Simulation summary

non-crystalline In–Ga–Zn oxide with [In]:[Ga]:[Zn] = 3:1:1, O atom (neighbours In at 2.08 Å (which has 6 O), In at 2.17 Å (5 O), In at 2.18 Å (4 O); 2.82 Å from the defect) at an O vacancy (charge 0; the missing O was bonded to 3 In; nearest metals In at 1.9 Å, In at 1.9 Å, In at 2.0 Å, Ga at 3.5 Å and In at 3.8 Å), broadening width 1 eV, energies corrected to reproduce the experimental peak in ZnO / r2SCAN with a full core hole (remark: not checked against measurements; a learned potential made the glass) / cross section at the 1st of 4 maxima in the O K-edge NEXAFS spectrum 0.91 Mb / O K-edge absorption cross section at the 2nd of 4 peaks 0.74 Mb / O K-edge XANES intensity at the top of peak 3 of 4 (as a cross section) 0.50 Mb / O K-edge XAS peak cross-section (peak 4 of 4) 0.40 Mb
amorphous-phase InGaZnO4, O atom (neighbours Zn at 1.93 Å (which has 4 O), In at 2.06 Å (6 O), In at 2.12 Å (5 O)), melt-quench model no. 2, without defects, 1 eV smearing, energy calibration from the experimental ZnO peak position / LAK with a full core hole on r2SCAN geometries (remark: not checked against measurements; a learned potential made the glass) / cross section at the 1st of 4 maxima in the O K-edge NEXAFS spectrum 0.84 Mb / O K-edge absorption cross section at the 2nd of 4 peaks 0.94 Mb / O K-edge XANES intensity at the top of peak 3 of 4 (as a cross section) 0.39 Mb / O K-edge XAS peak cross-section (peak 4 of 4) 0.36 Mb
a-In-Zn-O (cation ratio In:Zn = 1:3), O atom (neighbours Zn at 1.88 Å (which has 4 O), Zn at 1.91 Å (4 O), Zn at 1.96 Å (4 O)), melt-quench model no. 1, without defects, 1 eV smearing, energy calibration from the experimental ZnO peak position / LAK with a full core hole on r2SCAN geometries (remark: not checked against measurements; a learned potential made the glass) / cross section at the 1st of 2 maxima in the O K-edge NEXAFS spectrum 1.04 Mb / O K-edge absorption cross section at the 2nd of 2 peaks 0.65 Mb
amorphous Ga2O3, O atom (neighbours Ga at 1.84 Å (which has 4 O), Ga at 1.89 Å (6 O), Ga at 1.90 Å (5 O)), defect-free, quenched sample 4, 1 eV broadening, energy scale calibrated to ZnO's measured peak / r2SCAN with half a core hole (remark: not checked against measurements; a learned potential made the glass) / cross section at the 1st of 3 maxima in the O K-edge NEXAFS spectrum 1.22 Mb / O K-edge absorption cross section at the 2nd of 3 peaks 0.92 Mb / O K-edge XANES intensity at the top of peak 3 of 3 (as a cross section) 0.79 Mb
non-crystalline In–Ga–Zn oxide with [In]:[Ga]:[Zn] = 5:1:6, O atom (neighbours Zn at 1.87 Å (which has 4 O), In at 2.03 Å (5 O), In at 2.14 Å (6 O); 2.9 Å from the defect) at an O vacancy (charge +2; the missing O was bonded to 2 In and 1 Ga; nearest metals In at 2.2 Å, Ga at 2.5 Å, Zn at 3.2 Å, Zn at 3.3 Å and In at 3.3 Å), broadening width 1 eV, energies corrected to reproduce the experimental peak in ZnO / LAK with a full core hole on r2SCAN geometries (remark: not checked against measurements; a learned potential made the glass; includes a lasting rearrangement of the glass) / cross section at the 1st of 4 maxima in the O K-edge NEXAFS spectrum 0.88 Mb / O K-edge absorption cross section at the 2nd of 4 peaks 0.61 Mb / O K-edge XANES intensity at the top of peak 3 of 4 (as a cross section) 0.40 Mb / O K-edge XAS peak cross-section (peak 4 of 4) 0.50 Mb
amorphous In-Ga-Zn oxide (In:Ga:Zn = 1:1:4), O atom (of a hydroxyl; neighbours Zn at 2.04 Å (which has 5 O), Zn at 2.05 Å (4 O), In at 2.14 Å (5 O); H at 0.991 Å; 0.99 Å from the defect) at interstitial H (charge +1; as a hydroxyl; nearest metals In at 2.5 Å, Zn at 2.5 Å, Zn at 2.5 Å, Zn at 2.7 Å and In at 2.8 Å), 1 eV broadening, energy scale calibrated to ZnO's measured peak / r2SCAN with a full core hole (remark: not checked against measurements; a learned potential made the glass; includes a lasting rearrangement of the glass) / cross section at the 1st of 2 maxima in the O K-edge NEXAFS spectrum 1.26 Mb / O K-edge absorption cross section at the 2nd of 2 peaks 1.33 Mb
non-crystalline In–Ga–Zn oxide with [In]:[Ga]:[Zn] = 1:3:6, O atom (neighbours Ga at 1.85 Å (which has 4 O), Zn at 2.01 Å (4 O), Zn at 2.04 Å (3 O), Zn at 2.29 Å (4 O); 3.11 Å from the defect) at an O vacancy (charge 0; the missing O was bonded to 1 In and 2 Zn; nearest metals Zn at 1.6 Å, Zn at 1.7 Å, In at 1.9 Å, Zn at 3.0 Å and Zn at 3.0 Å), broadening width 1 eV, energies corrected to reproduce the experimental peak in ZnO / LAK with a full core hole on r2SCAN geometries (remark: not checked against measurements; a learned potential made the glass) / cross section at the 1st of 3 maxima in the O K-edge NEXAFS spectrum 1.00 Mb / O K-edge absorption cross section at the 2nd of 3 peaks 1.00 Mb / O K-edge XANES intensity at the top of peak 3 of 3 (as a cross section) 0.52 Mb
a-In-Ga-O (cation ratio In:Ga = 1:1), O atom (of a hydroxyl; neighbours In at 2.26 Å (which has 6 O), In at 2.28 Å (5 O), In at 2.33 Å (6 O); H at 0.980 Å; 0.98 Å from the defect) at interstitial H (charge +1; as a hydroxyl; nearest metals In at 2.7 Å, In at 2.7 Å, Ga at 2.8 Å, In at 2.8 Å and In at 2.9 Å), broadening width 1 eV, energies corrected to reproduce the experimental peak in ZnO / LAK with a full core hole on r2SCAN geometries (remark: not checked against measurements; a learned potential made the glass; includes a lasting rearrangement of the glass) / cross section at the 1st of 2 maxima in the O K-edge NEXAFS spectrum 1.11 Mb / O K-edge absorption cross section at the 2nd of 2 peaks 1.18 Mb
amorphous In-Ga-Zn oxide (In:Ga:Zn = 1:2:1), O atom (neighbours Ga at 1.86 Å (which has 5 O), Zn at 1.88 Å (4 O), In at 2.20 Å (5 O); 3.08 Å from the defect) at an O vacancy (charge 0; the missing O was bonded to 3 In; nearest metals In at 1.8 Å, In at 2.0 Å, In at 2.6 Å, Ga at 3.4 Å and Ga at 4.0 Å), 1 eV broadening, energy scale calibrated to ZnO's measured peak / LAK with a full core hole on r2SCAN geometries (remark: not checked against measurements; a learned potential made the glass; includes a lasting rearrangement of the glass) / cross section at the 1st of 4 maxima in the O K-edge NEXAFS spectrum 0.81 Mb / O K-edge absorption cross section at the 2nd of 4 peaks 0.82 Mb / O K-edge XANES intensity at the top of peak 3 of 4 (as a cross section) 0.71 Mb / O K-edge XAS peak cross-section (peak 4 of 4) 0.59 Mb
non-crystalline In–Ga–Zn oxide with [In]:[Ga]:[Zn] = 1:3:2, O atom (neighbours Ga at 1.92 Å (which has 4 O), In at 2.17 Å (5 O), In at 2.22 Å (6 O), In at 2.47 Å (6 O)), melt-quench model no. 1, without defects, 1 eV smearing, energy calibration from the experimental ZnO peak position / LAK with a full core hole on r2SCAN geometries (remark: not checked against measurements; a learned potential made the glass) / cross section at the 1st of 4 maxima in the O K-edge NEXAFS spectrum 1.21 Mb / O K-edge absorption cross section at the 2nd of 4 peaks 0.67 Mb / O K-edge XANES intensity at the top of peak 3 of 4 (as a cross section) 0.61 Mb / O K-edge XAS peak cross-section (peak 4 of 4) 0.45 Mb
non-crystalline In–Ga–Zn oxide with [In]:[Ga]:[Zn] = 2:1:1, O atom (of a hydroxyl; neighbours Zn at 2.01 Å (which has 4 O), In at 2.22 Å (6 O), In at 2.37 Å (7 O); H at 0.967 Å; 0.97 Å from the defect) at interstitial H (charge +1; as a hydroxyl; nearest metals Zn at 2.3 Å, In at 2.6 Å, In at 2.7 Å, In at 2.9 Å and In at 2.9 Å), broadening width 1 eV, energies corrected to reproduce the experimental peak in ZnO / LAK with a full core hole on r2SCAN geometries (remark: not checked against measurements; a learned potential made the glass) / cross section at the 1st of 4 maxima in the O K-edge NEXAFS spectrum 1.29 Mb / O K-edge absorption cross section at the 2nd of 4 peaks 0.86 Mb / O K-edge XANES intensity at the top of peak 3 of 4 (as a cross section) 0.72 Mb / O K-edge XAS peak cross-section (peak 4 of 4) 0.44 Mb
a-In-Ga-O (cation ratio In:Ga = 3:1), O atom (neighbours Ga at 1.82 Å (which has 4 O), In at 2.19 Å (6 O), In at 2.31 Å (6 O), In at 2.41 Å (6 O)), melt-quench model no. 3, without defects, 1 eV smearing, energy calibration from the experimental ZnO peak position / r2SCAN with half a core hole (remark: not checked against measurements; a learned potential made the glass) / cross section at the 1st of 2 maxima in the O K-edge NEXAFS spectrum 1.30 Mb / O K-edge absorption cross section at the 2nd of 2 peaks 0.93 Mb
non-crystalline In–Ga–Zn oxide with [In]:[Ga]:[Zn] = 4:1:1, O atom (neighbours Ga at 1.84 Å (which has 5 O), In at 2.06 Å (6 O), In at 2.17 Å (6 O)), melt-quench model no. 2, without defects, 1 eV smearing, energy calibration from the experimental ZnO peak position / r2SCAN with half a core hole (remark: not checked against measurements; a learned potential made the glass) / cross section at the 1st of 3 maxima in the O K-edge NEXAFS spectrum 0.82 Mb / O K-edge absorption cross section at the 2nd of 3 peaks 0.99 Mb / O K-edge XANES intensity at the top of peak 3 of 3 (as a cross section) 0.39 Mb
non-crystalline In–Ga–Zn oxide with [In]:[Ga]:[Zn] = 3:1:2, O atom (neighbours Zn at 2.00 Å (which has 4 O), In at 2.15 Å (5 O), In at 2.19 Å (5 O), In at 2.20 Å (6 O)), melt-quench model no. 2, without defects, 1 eV smearing, energy calibration from the experimental ZnO peak position / r2SCAN with a full core hole (remark: not checked against measurements; a learned potential made the glass) / cross section at the 1st of 2 maxima in the O K-edge NEXAFS spectrum 1.33 Mb / O K-edge absorption cross section at the 2nd of 2 peaks 0.69 Mb